Simulation summary

HfSnO$_4$ in P4/mmm, #123 / GGA-PBE / mean atomic volume: 11.3 Å³/atom
zinc-blende gallium nitride, +2.4% (110) biaxial strain / GFN1-xTB (tight binding) / wavenumber of the lowest-lying optical phonon at the Brillouin zone centre (negative if imaginary): 378.2 1/cm
WO2 in P42/mnm, on the lattice of SnO2 / r²SCAN (remark: without LO-TO splitting) / top zone-centre optical mode: 596 1/cm
InGa$_5$N$_6$ in P3m1, #156, +3% (0001) biaxial strain / r²SCAN / cell parameter a: 3.341 Å / cell parameter along the c axis: 15.69 Å / mass per unit volume: 5.993 g cm⁻³ / mean NN distance: 1.971 Å / d$_{min}$(In–first shell): 2.095 Å / maximum first-shell In–neighbour separation r$_{max}$: 2.191 Å